{"compound": "titanium platinum silicide (Ti2PtSi2)", "space_group": "No. 127", "system": "neutral V_{Ti} defect, simulation box of 30 atoms", "method": "r2SCAN", "mean outward shift of the defect site's first shell of neighbours [Å]": -0.029, "largest shift of a host atom [Å]": 0.189}